Relaxed structures from a DFT study of one Ne atom in amorphous MgSiO3

They can include metastable forms, forms that only their symmetry keeps from distorting, and reference structures, such as a clean host or a free molecule. Many lattices were held, and may come from another functional. Learned potentials proposed many of the starting structures, and made any amorphous part.

A cell of the film with one added Ne (22 Mg, 1 Ne, 66 O and 22 Si atoms), relaxed in r2SCAN+rVV10:
111
Lattice="11.1061 0.2487 0.2754 0.2443 10.8023 -0.1162 0.2695 -0.1148 10.902" pbc="T T T"
O 7.797 10.376 0.168
Si 4.977 7.343 0.263
O 10.288 9.756 0.291
O 5.739 8.741 0.431
O 4.851 2.982 0.487
O 10.097 6.697 0.557
Si 3.819 1.74 0.709
O 5.853 6.069 0.65
Mg 8.691 8.448 0.695
O 4.605 0.375 0.799
O 9.245 1.548 0.864
O 1.414 6.697 0.949
O 9.32 4.152 1.04
Mg 3.781 9.612 1.222
Mg 7.604 2.802 1.325
O 3.748 7.556 1.328
Si 9.481 5.628 1.648
Mg 6.46 10.497 1.626
O 3.359 4.982 1.737
O 8.08 6.432 1.791
Si 2.705 6.385 1.9
O 3.15 2.198 2.146
Si 6.585 5.837 2.081
Mg 10.255 2.521 2.179
O 6.545 4.283 2.39
O 2.56 10.534 2.388
O 6.749 1.436 2.49
Mg 4.55 3.747 2.503
O 7.699 9.055 2.59
Si 2.141 1.228 3.094
O 0.617 1.82 3.126
O 10.196 5.54 3.08
O 5.164 9.491 3.06
O 6.044 6.871 3.248
O 2.364 6.734 3.43
Si 6.403 8.518 3.449
O 8.918 2.373 3.67
Si 7.44 1.745 3.897
O 10.064 7.936 4.217
Mg 3.508 9.99 4.231
O 4.481 4.303 4.435
Mg 0.996 7.708 4.374
O 2.879 1.172 4.543
Si 9.807 6.361 4.476
Mg 8.855 9.457 4.469
O 6.47 2.653 4.81
O 1.65 9.503 4.827
O 7.55 0.401 4.858
Mg 3.018 5.513 4.925
Mg 10.366 1.922 5.048
O 6.944 8.48 4.984
O 8.476 5.792 5.142
O 10.293 10.704 5.181
O 11.152 6.071 5.387
Si 5.445 3.653 5.534
O 1.856 3.94 5.498
Mg 6.673 6.518 5.531
O 4.28 9.019 5.751
Si 0.56 10.218 5.767
Si 0.398 4.45 5.915
O 10.294 3.669 6.048
O 2.082 7.086 5.995
Mg 2.375 2.13 6.133
O 4.534 6.52 6.334
O 0.608 1 6.35
O 6.388 4.654 6.392
Si 3.495 7.79 6.428
Si 7.515 0.669 6.526
O 4.482 2.799 6.607
Mg 8.387 4.131 6.607
O 5.842 0.602 6.748
Mg 6.152 9.176 6.71
O 8.31 1.998 6.918
O 8.056 10.019 7.055
Mg 0.606 7.241 7.419
O 11.405 9.545 7.367
O 0.55 4.99 7.492
O 6.977 7.199 7.456
O 9.716 7.5 7.548
Si 4.867 1.55 7.614
O 3.373 0.914 7.863
O 3.09 8.27 7.935
Mg 5.553 5.844 7.964
Mg 9.58 9.403 8.069
O 1.901 2.842 8.345
Si 8.391 6.928 8.282
Mg 10.591 1.426 8.357
Ne 3.063 5.371 8.355
O 8.502 5.304 8.465
O 5.392 9.456 8.57
Si 0.705 3.908 8.718
Si 2.3 1.373 9.046
O 5.559 1.883 9.01
O 10.508 3.24 9.122
Si 4.089 8.679 9.13
O 1.041 0.425 9.175
O 5.392 4.482 9.213
O 9.398 0.242 9.289
O 0.893 7.419 9.392
O 4.698 7.17 9.621
O 8.289 7.926 9.617
Mg 6.921 9.395 9.762
Mg 8.97 4.071 9.899
Mg 1.192 9.383 9.87
Si 5.895 3.211 9.951
O 1.008 4.792 10.031
O 3.179 9.322 10.287
O 7.436 3.106 10.389
O 2.952 1.678 10.47
Si 0.796 6.331 10.551
Si 9.561 10.887 10.792

A cell of the film with one added Ne (22 Mg, 1 Ne, 66 O and 22 Si atoms), relaxed in r2SCAN+rVV10:
111
Lattice="11.1061 0.2487 0.2754 0.2443 10.8023 -0.1162 0.2695 -0.1148 10.902" pbc="T T T"
O 7.802 10.386 0.181
Si 4.973 7.339 0.252
O 10.296 9.771 0.295
O 5.738 8.734 0.424
O 4.852 2.996 0.457
O 5.829 6.054 0.649
O 10.071 6.774 0.614
Si 3.835 1.742 0.696
Mg 8.693 8.469 0.7
O 4.621 0.376 0.79
O 9.266 1.557 0.875
O 1.419 6.624 0.936
O 9.313 4.177 1.025
Mg 3.789 9.612 1.218
Mg 7.63 2.802 1.345
O 3.734 7.55 1.306
Mg 6.464 10.502 1.636
Si 9.458 5.648 1.652
O 3.378 4.982 1.83
O 8.049 6.431 1.8
Si 2.705 6.383 1.914
O 3.172 2.189 2.14
Si 6.559 5.829 2.083
Mg 10.275 2.539 2.183
O 6.541 4.274 2.391
O 2.565 10.528 2.385
O 6.749 1.441 2.495
Mg 4.568 3.718 2.529
O 7.696 9.053 2.591
Si 2.156 1.223 3.089
O 0.634 1.823 3.123
O 10.179 5.533 3.077
O 5.162 9.487 3.056
O 6.025 6.867 3.252
O 2.359 6.775 3.431
Si 6.399 8.512 3.448
O 8.922 2.376 3.664
Si 7.445 1.746 3.901
O 10.063 7.939 4.21
Mg 3.509 9.974 4.234
O 4.489 4.3 4.447
Mg 0.985 7.721 4.38
O 2.897 1.163 4.538
Si 9.812 6.362 4.471
Mg 8.856 9.458 4.467
O 6.471 2.648 4.815
O 1.651 9.509 4.836
O 7.553 0.399 4.856
Mg 3.018 5.512 4.906
Mg 10.374 1.927 5.043
O 6.943 8.474 4.981
O 8.488 5.795 5.15
O 10.295 10.709 5.18
O 11.165 6.069 5.364
Si 5.457 3.658 5.543
O 1.862 3.932 5.472
Mg 6.694 6.514 5.527
O 4.282 8.983 5.75
Si 0.56 10.225 5.771
Si 0.411 4.453 5.895
O 10.301 3.676 6.039
O 2.063 7.089 5.996
Mg 2.385 2.129 6.119
O 0.613 1.009 6.344
O 6.407 4.665 6.378
O 4.492 6.484 6.375
Si 3.478 7.772 6.441
Si 7.508 0.667 6.524
O 4.497 2.805 6.619
Mg 8.4 4.135 6.621
O 5.831 0.592 6.735
Mg 6.152 9.167 6.71
O 8.302 1.997 6.916
O 8.051 10.021 7.058
Mg 0.608 7.25 7.429
O 6.981 7.2 7.45
O 11.398 9.564 7.379
O 0.582 5.003 7.469
O 9.721 7.507 7.537
Si 4.865 1.541 7.611
O 3.355 0.937 7.854
O 3.071 8.274 7.941
Mg 5.557 5.849 7.958
Mg 9.571 9.403 8.084
Mg 10.578 1.409 8.339
Si 8.398 6.936 8.278
O 1.898 2.879 8.383
O 8.525 5.317 8.476
O 5.386 9.454 8.567
Si 0.659 3.915 8.694
Si 2.29 1.395 9.048
O 5.56 1.838 9.015
O 10.473 3.228 9.046
Si 4.084 8.676 9.127
O 1.033 0.443 9.173
O 5.563 4.444 9.151
O 9.387 0.247 9.295
O 0.882 7.431 9.406
O 4.7 7.161 9.606
O 8.296 7.955 9.601
Mg 6.918 9.418 9.765
Si 5.951 3.163 9.935
Mg 8.969 4.058 9.897
Mg 1.193 9.4 9.868
O 0.808 4.803 10.025
Ne 3.275 4.862 10.02
O 3.182 9.322 10.288
O 7.479 3.019 10.396
O 2.952 1.67 10.473
Si 0.748 6.346 10.562
Si 9.321 0.098 10.915

A cell of the film with one added Ne (22 Mg, 1 Ne, 66 O and 22 Si atoms), relaxed in r2SCAN+rVV10:
111
Lattice="11.1061 0.2487 0.2754 0.2443 10.8023 -0.1162 0.2695 -0.1148 10.902" pbc="T T T"
O 7.781 10.415 0.175
Si 4.966 7.364 0.26
O 10.272 9.794 0.302
O 5.739 8.755 0.429
O 4.851 2.997 0.516
O 10.109 6.697 0.532
O 5.836 6.084 0.643
Si 3.813 1.757 0.734
Mg 8.675 8.483 0.698
O 4.6 0.392 0.816
O 9.229 1.586 0.878
O 9.283 4.18 1.032
O 1.409 6.724 0.974
Mg 3.777 9.63 1.233
Mg 7.587 2.844 1.314
Ne 0.982 3.623 1.257
O 3.747 7.582 1.335
Si 9.464 5.654 1.629
Mg 6.458 10.53 1.647
O 3.361 5.011 1.772
O 8.071 6.481 1.756
Si 2.707 6.417 1.921
Si 6.582 5.87 2.07
O 3.14 2.2 2.175
Mg 10.253 2.52 2.215
O 6.549 4.319 2.395
O 2.561 10.529 2.417
O 6.753 1.472 2.503
Mg 4.556 3.769 2.522
O 7.701 9.088 2.601
Si 2.138 1.218 3.131
O 10.166 5.566 3.066
O 5.167 9.513 3.073
O 0.606 1.781 3.181
O 6.048 6.898 3.245
O 2.372 6.775 3.45
Si 6.407 8.541 3.458
O 8.927 2.388 3.703
Si 7.444 1.771 3.914
O 10.056 7.957 4.221
Mg 3.509 9.984 4.255
O 4.488 4.325 4.449
Mg 0.985 7.736 4.386
Si 9.798 6.381 4.469
Mg 8.853 9.477 4.492
O 2.893 1.168 4.572
O 6.48 2.683 4.83
O 7.546 0.423 4.874
Mg 3.015 5.529 4.939
O 1.642 9.525 4.866
O 6.946 8.493 4.994
Mg 10.361 1.93 5.088
O 8.473 5.808 5.148
O 10.282 10.712 5.233
O 11.15 6.077 5.36
O 1.851 3.946 5.473
Mg 6.677 6.531 5.545
Si 5.445 3.675 5.553
O 4.285 8.992 5.759
Si 0.557 10.238 5.812
Si 0.403 4.472 5.905
O 2.052 7.109 6.006
Mg 2.377 2.149 6.143
O 10.294 3.691 6.077
O 0.604 1.025 6.379
O 6.384 4.676 6.416
O 4.474 6.494 6.383
Si 7.514 0.688 6.544
Si 3.469 7.79 6.451
O 4.48 2.813 6.616
Mg 8.385 4.157 6.611
Mg 6.146 9.188 6.723
O 5.84 0.622 6.762
O 8.314 2.016 6.935
O 8.045 10.039 7.081
Mg 0.603 7.275 7.442
O 11.409 9.577 7.422
O 0.594 5.037 7.47
O 6.954 7.219 7.465
O 9.707 7.528 7.538
Si 4.866 1.569 7.629
O 3.374 0.928 7.882
O 3.065 8.303 7.946
Mg 5.513 5.856 7.987
Mg 9.571 9.43 8.101
O 1.932 2.881 8.338
Si 8.381 6.961 8.278
Mg 10.583 1.487 8.378
O 8.491 5.338 8.469
O 5.375 9.477 8.578
Si 0.754 3.968 8.704
O 5.559 1.907 9.024
Si 2.306 1.413 9.058
O 10.547 3.313 9.143
Si 4.068 8.707 9.139
O 1.032 0.487 9.198
O 5.271 4.493 9.228
O 9.392 0.291 9.303
O 0.885 7.485 9.411
O 4.668 7.191 9.626
O 8.292 7.978 9.603
Mg 6.907 9.436 9.766
Mg 8.974 4.107 9.9
Mg 1.175 9.438 9.863
Si 5.855 3.249 9.961
O 1.107 4.878 9.98
O 3.166 9.357 10.297
O 7.405 3.187 10.38
O 2.956 1.712 10.485
Si 0.819 6.38 10.552
Si 9.302 0.123 10.92

A cell of the film with one added Ne (22 Mg, 1 Ne, 66 O and 22 Si atoms), relaxed in r2SCAN+rVV10:
111
Lattice="11.1061 0.2487 0.2754 0.2443 10.8023 -0.1162 0.2695 -0.1148 10.902" pbc="T T T"
O 7.782 10.357 0.137
Si 4.956 7.306 0.251
O 5.72 8.702 0.415
O 4.866 2.95 0.495
O 10.117 6.619 0.508
O 5.829 6.028 0.636
Mg 8.68 8.416 0.649
Si 3.831 1.709 0.719
O 4.616 0.343 0.802
O 9.248 1.496 0.856
O 1.389 6.694 1.002
O 9.332 4.099 1.051
Mg 3.78 9.583 1.211
Mg 7.602 2.775 1.296
O 3.738 7.526 1.326
Si 9.489 5.588 1.628
Mg 6.473 10.467 1.627
O 8.082 6.394 1.726
O 3.336 4.954 1.755
Si 2.699 6.365 1.924
Si 6.591 5.803 2.053
O 3.166 2.162 2.159
Mg 10.262 2.463 2.182
O 6.553 4.253 2.376
O 2.586 10.494 2.411
O 6.781 1.405 2.482
Mg 4.552 3.728 2.503
O 7.712 9.011 2.56
Ne 10.947 10.085 2.694
Si 2.162 1.19 3.112
O 0.632 1.77 3.14
O 10.188 5.538 3.068
O 5.184 9.455 3.06
O 6.067 6.831 3.232
Si 6.427 8.479 3.431
O 2.384 6.723 3.458
O 8.95 2.321 3.693
Si 7.463 1.71 3.895
Mg 3.519 9.942 4.238
O 10.064 7.904 4.267
O 4.489 4.267 4.435
Mg 0.995 7.685 4.391
Si 9.812 6.322 4.484
O 2.9 1.131 4.56
Mg 8.853 9.408 4.585
O 6.487 2.624 4.798
O 7.56 0.366 4.858
Mg 3.023 5.473 4.946
O 1.647 9.478 4.874
O 6.959 8.432 4.971
Mg 10.388 1.875 5.077
O 8.483 5.739 5.145
O 10.286 10.664 5.315
O 11.155 6.009 5.383
Si 5.453 3.611 5.53
O 1.866 3.896 5.498
Mg 6.683 6.468 5.519
O 4.29 8.939 5.74
Si 0.416 4.409 5.933
Si 0.585 10.188 5.851
O 2.051 7.057 6.006
Mg 2.404 2.099 6.145
O 10.312 3.62 6.102
O 0.643 0.977 6.388
O 6.385 4.618 6.393
O 4.472 6.443 6.369
Si 3.47 7.743 6.438
Si 7.523 0.635 6.527
O 4.497 2.748 6.6
Mg 8.388 4.095 6.603
Mg 6.152 9.129 6.699
O 5.853 0.556 6.755
O 8.297 1.976 6.919
O 8.066 9.968 7.025
Mg 0.601 7.192 7.437
O 6.96 7.16 7.436
O 0.609 4.981 7.501
O 9.709 7.493 7.542
O 11.457 9.523 7.471
Si 4.884 1.511 7.621
O 3.392 0.873 7.88
O 3.071 8.266 7.93
Mg 5.518 5.801 7.963
Mg 9.587 9.401 8.081
O 1.954 2.828 8.339
Si 8.379 6.905 8.262
Mg 10.596 1.465 8.365
O 8.503 5.281 8.443
O 5.387 9.415 8.556
Si 0.783 3.909 8.735
O 5.585 1.856 9.012
Si 2.319 1.357 9.053
Si 4.079 8.653 9.124
O 9.347 0.296 9.238
O 1.035 0.443 9.18
O 10.567 3.268 9.162
O 5.291 4.441 9.206
O 0.934 7.369 9.392
O 4.666 7.133 9.613
O 8.259 7.891 9.601
Mg 1.188 9.354 9.734
Mg 6.898 9.364 9.757
Si 5.876 3.201 9.945
Mg 8.992 4.073 9.892
O 1.144 4.778 10.041
O 3.17 9.31 10.273
O 7.425 3.15 10.372
O 2.965 1.654 10.48
Si 0.841 6.3 10.562
Si 9.541 10.87 10.734
O 10.528 9.588 11.029

A cell of the film with one added Ne (22 Mg, 1 Ne, 66 O and 22 Si atoms), relaxed in r2SCAN+rVV10:
111
Lattice="10.9945 -0.0301 -0.0708 -0.03 10.5955 -0.1813 -0.0711 -0.1812 11.2351" pbc="T T T"
Mg 2.46 1.586 -0.014
O 2.765 8.368 -0.031
O 4.264 3.893 0.237
Si 1.179 4.593 0.174
O 4.196 0.113 0.32
Mg 6.208 1.138 0.477
Si 9.54 3.322 0.622
Si 3.526 9.433 0.927
O 8.376 4.407 0.976
O -0.009 3.947 1.135
O 10.465 9.583 1.098
O 2.019 5.513 1.247
O 9.213 1.873 1.265
O 8.662 7.027 1.34
O 6.894 10.263 1.344
O 6.326 5.673 1.644
Si 4.232 3.314 1.74
O 4.753 8.594 1.704
O 2.856 2.389 1.816
Si 7.92 5.761 1.892
Mg 8.704 8.848 2.013
O 5.434 2.224 2.08
Mg 4.687 6.489 2.15
O 2.574 10.094 2.059
Si 6.011 9.485 2.418
Mg 0.714 10.183 2.618
O 4.229 4.52 2.77
Si 1.742 6.016 2.785
O 0.533 7.12 2.842
Si 9.527 1.428 2.865
Mg 3.768 0.961 2.992
O 0.147 1.465 3.044
Mg 1.468 2.878 3.239
O 6.949 8.497 3.217
O 8.92 -0.002 3.322
O 3.062 6.892 3.294
Mg 6.022 4.646 3.533
O 8.003 5.322 3.518
O 5.395 -0.009 3.67
O 8.657 2.527 3.668
O 1.43 4.764 3.727
Mg 6.875 1.536 3.809
O 9.216 7.917 3.957
Si 10.789 7.658 4.112
O 5.386 6.419 4.274
O 2.675 1.808 4.386
O 0.418 9.26 4.377
Mg 7.358 7.047 4.52
O 6.147 3.112 4.773
Si 3.921 6.961 4.779
Mg 8.987 3.978 4.912
Mg 8.405 9.612 4.86
O 4.008 8.457 5.343
Mg 5.401 9.936 5.432
O 0.099 6.746 5.451
O 7.384 0.635 5.665
O -0.021 3.582 5.656
Mg 1.267 5.17 5.699
O 3.131 6.001 5.806
O 10.715 0.869 5.898
Si 3.121 1.783 5.915
O 6.94 8.546 5.861
Si 0.114 9.897 5.95
O 3.962 0.502 6.294
O 3.956 3.171 6.29
Si 5.58 3.238 6.264
O 8.123 6.01 6.288
O 9.743 9.124 6.31
Si 0.229 2.303 6.614
O 8.553 2.987 6.646
O 5.797 4.766 6.778
Mg 9.732 7.194 6.756
O 1.357 9.651 6.844
Si 7.694 1.638 6.913
O 1.857 2.066 6.92
Mg 3.214 9.386 6.951
O 6.19 2.18 7.325
Mg 3.784 5.182 7.416
Si 7.026 5.638 7.435
Si 6.508 8.459 7.423
O 5.287 9.478 7.613
O 1.786 4.761 7.817
O 6.121 6.935 7.853
O 10.454 5.864 7.978
O 10.824 2.572 8.09
O 8.354 0.869 8.225
Mg 9.462 4.066 8.207
O 7.803 8.827 8.364
Mg 2.307 3.033 8.695
O 7.708 4.916 8.697
Si 0.917 5.807 8.734
O 1.952 7.072 8.807
O 4.206 4.125 8.937
O 2.971 9.467 8.962
Si 7.901 10.259 9.119
Mg 4.65 -0.109 9.46
Mg 10.207 1.464 9.523
O 3.731 1.731 9.651
Si 2.016 8.434 9.708
O 6.574 -0.003 10.043
Si 4.645 3.062 10.039
O 0.44 8.76 9.981
O 9.282 10.287 10.012
O 9.263 3.055 10.237
O 0.555 5.418 10.273
O 6.167 2.635 10.381
Mg 7.424 4.06 10.388
Ne 5.056 6.672 10.464
O 1.71 3.187 10.576
Si 10.685 9.846 10.826
O 0.572 0.659 10.866

A cell of the film with one added Ne (22 Mg, 1 Ne, 66 O and 22 Si atoms), relaxed in r2SCAN+rVV10:
111
Lattice="10.9945 -0.0301 -0.0708 -0.03 10.5955 -0.1813 -0.0711 -0.1812 11.2351" pbc="T T T"
O 2.814 8.193 -0.077
Mg 2.59 1.462 0.085
Si 1.146 4.562 0.203
O 4.031 0.001 0.265
O 4.238 3.883 0.403
Mg 6.758 1.378 0.524
Si 9.446 3.485 0.637
O 8.281 4.595 0.889
Si 3.448 9.337 0.92
O 10.331 9.528 0.968
O 10.887 4.064 1.093
O 9.057 2.006 1.24
O 2.076 5.467 1.256
O 8.267 7.22 1.277
O 6.932 10.309 1.382
Mg 4.157 5.81 1.53
O 6.058 5.708 1.586
O 4.729 8.685 1.726
Si 7.647 5.887 1.802
O 3.114 2.064 1.908
Si 4.367 3.085 1.865
Mg 8.573 8.994 1.935
O 5.841 2.403 2.031
O 2.362 9.881 2.009
Si 5.915 9.612 2.411
Mg 0.484 10.177 2.528
Si 9.5 1.52 2.841
Si 1.713 6.011 2.808
O 0.501 7.097 2.764
O 0.122 1.562 2.92
O 4.144 4.282 2.897
Mg 3.381 0.629 3.213
O 3.119 6.774 3.227
O 9.065 0.03 3.275
O 7.818 5.437 3.397
O 6.819 8.794 3.449
Mg 5.872 4.811 3.5
O 5.248 0.173 3.579
Mg 6.753 1.684 3.738
O 8.634 2.592 3.656
O 1.381 4.782 3.743
Mg 1.217 2.876 3.817
O 9.154 7.934 3.843
Si 10.719 7.635 4.026
O 0.395 9.213 4.306
O 5.424 6.391 4.501
Mg 7.276 7.148 4.494
O 2.502 1.625 4.595
Si 3.935 6.963 4.744
O 6.298 3.356 4.819
Mg 8.397 4.102 4.847
Mg 8.422 9.652 4.812
O 4.023 8.496 5.234
O 0.013 6.685 5.344
Mg 5.505 9.868 5.259
O 7.357 0.701 5.515
O 0.424 3.358 5.66
Mg 1.282 5.19 5.725
O 3.102 6.077 5.836
Si 0.188 9.772 5.923
O 10.872 0.764 5.96
Si 3.19 1.672 6.039
O 7.012 8.588 5.962
O 3.967 3.127 6.22
O 8.067 5.939 6.161
O 4.137 0.444 6.295
Si 5.571 3.323 6.263
O 9.777 9.054 6.258
O 8.613 2.998 6.524
Si 0.434 2.152 6.718
Mg 9.725 7.131 6.69
O 1.455 9.415 6.745
Si 7.707 1.67 6.788
O 5.7 4.814 6.898
Mg 3.337 9.351 6.956
O 2.024 1.844 7.195
O 6.235 2.25 7.261
Si 7.021 5.659 7.389
Mg 3.76 5.326 7.526
Si 6.576 8.512 7.518
O 5.316 9.45 7.763
O 1.841 4.687 7.85
O 10.527 5.798 7.891
O 6.229 6.967 7.923
O 8.332 0.863 8.048
O 10.861 2.529 8.108
Mg 9.501 3.995 8.06
O 7.867 8.887 8.454
O 7.808 4.917 8.568
Si 0.961 5.758 8.712
Mg 2.423 3.026 8.805
O 2.013 7.013 8.758
O 2.998 9.447 8.952
O 4.179 4.229 9.097
Si 8.003 10.385 9.064
Mg 4.716 -0.126 9.605
Si 2.072 8.379 9.673
Mg 10.552 1.666 9.787
O 3.827 1.79 9.759
O 0.489 8.71 9.934
Ne 9.197 7.027 10.042
O 9.47 -0.132 10.062
O 6.734 0.169 10.085
Si 4.687 3.139 10.162
O 9.297 3.144 10.249
Mg 7.491 4.188 10.264
O 0.623 5.394 10.264
O 6.234 2.808 10.432
O 1.615 3.076 10.667
Si 10.724 9.811 10.75
O 0.715 0.563 10.982

A cell of the film with one added Ne (22 Mg, 1 Ne, 66 O and 22 Si atoms), relaxed in r2SCAN+rVV10:
111
Lattice="10.9945 -0.0301 -0.0708 -0.03 10.5955 -0.1813 -0.0711 -0.1812 11.2351" pbc="T T T"
O 2.801 8.251 -0.002
Mg 2.648 1.623 0.181
Si 1.082 4.524 0.201
O 4.024 0.104 0.332
O 4.047 3.305 0.264
Si 9.391 3.428 0.549
Mg 6.821 1.486 0.558
O 8.295 4.588 0.816
O 6.239 5.942 0.936
Si 3.429 9.417 0.951
O 10.392 9.554 1.022
O 10.841 3.956 1.075
O 1.999 5.406 1.236
O 8.935 2.01 1.281
O 8.55 7.202 1.295
O 6.912 10.414 1.43
Si 7.725 5.93 1.666
O 4.745 8.686 1.718
Si 4.322 3.179 1.851
Mg 4.684 6.566 1.991
Mg 8.641 8.987 1.968
O 2.41 9.942 2.099
O 3.014 2.26 2.221
O 5.773 2.472 2.165
Si 5.956 9.626 2.433
O 4.324 4.632 2.518
Mg 0.509 10.224 2.599
Si 1.787 5.963 2.775
O 0.514 6.997 2.821
Si 9.446 1.52 2.867
O 0.064 1.591 2.926
O 7.6 5.449 3.249
O 9.058 0.011 3.324
Mg 3.438 0.671 3.305
O 3.072 6.909 3.262
O 6.895 8.678 3.303
Ne 10.04 4.766 3.541
Mg 5.851 4.654 3.621
O 5.279 0.102 3.669
O 8.552 2.544 3.728
Mg 1.335 2.833 3.712
Mg 6.724 1.641 3.799
O 1.636 4.74 3.777
O 9.193 7.851 3.951
Si 10.777 7.583 4.078
O 5.361 6.452 4.229
O 0.412 9.181 4.346
Mg 7.293 7.121 4.456
O 2.422 1.516 4.676
Si 3.911 7 4.764
O 6.228 3.286 4.922
Mg 8.476 9.637 4.878
Mg 8.393 4.023 4.971
O 4.084 8.493 5.318
O 0.101 6.653 5.411
Mg 5.521 9.926 5.434
O 7.311 0.667 5.588
O 0.401 3.331 5.598
Mg 1.35 5.12 5.731
O 3.18 6.065 5.87
O 7.056 8.548 5.947
O 10.814 0.737 5.967
Si 0.194 9.761 5.965
Si 3.112 1.627 6.106
O 8.011 5.849 6.177
O 3.894 3.09 6.26
O 9.805 9.011 6.319
O 4.101 0.44 6.361
Si 5.495 3.277 6.371
O 8.517 2.986 6.646
Si 0.361 2.158 6.694
Mg 9.727 7.071 6.689
O 1.473 9.453 6.79
Si 7.646 1.632 6.877
O 5.646 4.799 6.93
Mg 3.343 9.345 7.004
O 1.936 1.824 7.226
O 6.163 2.2 7.357
Si 6.979 5.627 7.444
Si 6.629 8.507 7.518
Mg 3.721 5.432 7.655
O 5.406 9.51 7.709
O 1.808 4.7 7.844
O 6.178 6.977 7.885
O 10.435 5.778 7.958
O 8.305 0.789 8.077
O 10.797 2.537 8.078
Mg 9.34 3.904 8.346
O 7.88 8.843 8.519
O 7.663 4.968 8.734
Si 0.887 5.73 8.732
Mg 2.417 3.03 8.758
O 2.004 6.951 8.827
O 3.109 9.313 8.983
O 4.192 4.215 9.139
Si 8.043 10.355 9.135
O 3.881 1.684 9.461
Mg 4.76 -0.149 9.605
Si 2.089 8.338 9.717
Mg 10.767 1.704 9.814
Si 4.709 2.972 10.038
O 0.515 8.707 9.952
O 9.529 -0.142 10.097
O 6.77 0.155 10.158
O 9.364 3.006 10.207
O 0.542 5.354 10.272
O 6.26 2.878 10.444
Mg 6.899 4.712 10.534
O 1.526 3.038 10.592
Si 10.78 9.817 10.792
O 0.822 0.532 11.043

A cell of the film with one added Ne (22 Mg, 1 Ne, 66 O and 22 Si atoms), relaxed in r2SCAN+rVV10:
111
Lattice="10.9945 -0.0301 -0.0708 -0.03 10.5955 -0.1813 -0.0711 -0.1812 11.2351" pbc="T T T"
O 2.972 8.248 0.008
Mg 2.7 1.624 0.113
Si 1.072 4.537 0.135
O 4.053 3.367 0.218
O 4.109 0.127 0.333
Mg 6.819 1.489 0.546
Si 9.4 3.384 0.553
O 8.329 4.586 0.758
O 10.852 3.937 1.026
O 6.235 5.864 0.983
Si 3.511 9.445 0.962
O 10.396 9.549 0.96
O 1.998 5.395 1.182
O 8.912 1.997 1.303
O 8.483 7.215 1.254
O 6.933 10.435 1.449
Si 7.75 5.898 1.654
O 4.796 8.693 1.749
Si 4.303 3.203 1.806
Mg 8.663 8.996 1.919
Mg 4.648 6.566 1.96
O 3.019 2.251 2.149
O 5.781 2.536 2.116
O 2.438 9.946 2.066
O 4.266 4.635 2.507
Si 5.972 9.659 2.455
Mg 0.518 10.21 2.542
Si 1.751 5.942 2.72
O 0.465 6.956 2.731
Si 9.453 1.506 2.868
O 0.07 1.582 2.886
O 7.682 5.398 3.241
O 3.028 6.898 3.23
O 9.087 -0.008 3.299
Mg 3.419 0.701 3.27
O 6.889 8.75 3.386
Mg 5.868 4.641 3.507
O 5.25 0.148 3.636
O 8.558 2.534 3.726
Mg 1.292 2.833 3.716
O 1.563 4.735 3.731
Mg 6.691 1.668 3.752
O 9.16 7.843 3.858
Si 10.733 7.534 3.993
O 5.352 6.447 4.139
O 0.422 9.115 4.258
Mg 7.282 7.095 4.442
O 2.424 1.529 4.649
Si 3.9 6.979 4.715
Mg 8.416 9.594 4.775
O 6.166 3.303 4.864
Mg 8.378 4.055 4.91
O -0.008 6.592 5.328
O 4.08 8.465 5.291
Mg 5.498 9.878 5.389
O 7.218 0.573 5.524
O 0.421 3.31 5.573
Mg 1.328 5.135 5.694
O 10.887 0.734 5.81
O 3.175 6.054 5.834
Si 0.198 9.754 5.85
O 7.055 8.476 5.944
Si 3.101 1.628 6.088
O 7.984 5.845 6.137
O 3.843 3.109 6.232
O 9.76 9.11 6.187
O 4.082 0.428 6.339
Si 5.438 3.321 6.316
O 8.394 2.881 6.504
Si 0.356 2.115 6.645
Mg 9.709 7.231 6.651
O 1.451 9.419 6.712
Si 7.514 1.557 6.774
O 5.629 4.824 6.908
Ne 10.006 4.65 7.044
Mg 3.318 9.35 6.973
O 1.926 1.833 7.221
O 6.071 2.185 7.277
Si 7.001 5.589 7.427
Si 6.656 8.482 7.515
Mg 3.642 5.571 7.704
O 5.428 9.484 7.692
O 1.673 4.81 7.812
O 10.69 2.375 8.015
O 6.279 6.95 7.973
O 8.229 0.9 8.08
O 10.706 6.68 8.109
Mg 8.919 3.232 8.398
O 7.932 8.893 8.449
Mg 2.404 3.131 8.681
O 7.679 4.819 8.672
Si 0.941 5.961 8.761
O 2.329 6.9 8.948
O 3.148 9.384 8.962
O 4.147 4.227 9.075
Si 8.096 10.376 9.108
O 3.876 1.694 9.448
Mg 4.809 -0.121 9.568
Si 2.245 8.344 9.748
Mg 10.91 1.712 9.814
O 9.622 -0.166 9.997
Si 4.693 3 9.987
O 0.673 8.672 10.003
O 6.835 0.15 10.164
O 9.359 2.838 10.238
O 0.527 5.379 10.227
O 6.254 2.898 10.368
O 1.514 3.045 10.517
Mg 6.906 4.729 10.512
Si 10.849 9.79 10.742
O 0.885 0.512 11.037
